Computed values

TASK gives ZnLi2SiTe4 (I-42m) a directionally averaged hole effective mass (harmonic mean) of 0.878 m_0. r²SCAN+D3(BJ)-ATM gives monoclinic Cu2SiS3 (Cc) (+3.6% shear strain between [100] and [010]) a directionally averaged hole effective mass (harmonic mean) of 0.721 m_0, an E_strain of 3.005 meV atom⁻¹ and a shear stress component of 1.551 GPa. r2SCAN gives trigonal CoCu3C6N6 (P-31m) (on the lattice of CoAg3C6N6) (remark: doubtful: two programs disagree under PBEsol) a directionally averaged hole effective mass (harmonic mean) of 2.065 m_0. PBEsol gives monoclinic CrGeF4 (C2/c) (remark: not the ground state; doubtful) a directionally averaged hole effective mass (harmonic mean) of 3.695 m_0. AK13 predicts that CH4N2Te (P21212) (at 0.5 GPa) (remark: doubtful) has a directionally averaged hole effective mass (harmonic mean) of 1.303 m_0. non-SCC DFTB+LJ (tight binding) gives triclinic C30H12O4 (P-1) (at 6 GPa) (remark: doubtful) a directionally averaged hole effective mass (harmonic mean) of 2.635 m_0. MS2 predicts that monoclinic lead tin telluride (Pb3SnTe4) (C2/m) (remark: doubtful) has a directionally averaged hole effective mass (harmonic mean) of 0.098 m_0. LDA gives orthorhombic C7BrF4N (Pna2_1) (at 4 GPa) a directionally averaged hole effective mass (harmonic mean) of 2.610 m_0. r²SCAN+D3(BJ) gives monoclinic Hf2Zr2S5Se3 (Pm) a directionally averaged hole effective mass (harmonic mean) of 0.305 m_0. PBEsol gives monoclinic lead magnesium selenide (PbMgSe2) (Cm) a directionally averaged hole effective mass (harmonic mean) of 0.580 m_0 and a ΔE relative to the C2/m configuration of -9.450 meV atom⁻¹. PBEsol gives monoclinic Ca3Se2S (Pm) a directionally averaged hole effective mass (harmonic mean) of 0.506 m_0. rev-vdW-DF2 gives Pb4Bi4Se5Te5 (Pm) a directionally averaged hole effective mass (harmonic mean) of 0.179 m_0. mBEEF gives orthorhombic ordered Sn0.5Ge0.5O2 (Cmmm) (+2.4% biaxial strain in the (100) plane, other dimensions held) a directionally averaged hole effective mass (harmonic mean) of 1.521 m_0, an E_strain of 15.54 meV atom⁻¹ and a mean in-plane normal stress in the tension-positive convention of 11.73 GPa. mTASK gives monoclinic C14H4Te12 (P2_1) a directionally averaged hole effective mass (harmonic mean) of 0.877 m_0. LDA gives SbAlO3 (R3m) a directionally averaged hole effective mass (harmonic mean) of 1.308 m_0. SG4 predicts that Hf3S5Te (P31m) has a directionally averaged hole effective mass (harmonic mean) of 0.356 m_0.